HSE06 hybrid DFT gives Ca2Rh3Zn (R-3m) an electronic density of states near the Fermi level (within about 0.2 eV) of 0.293 states/eV per atom.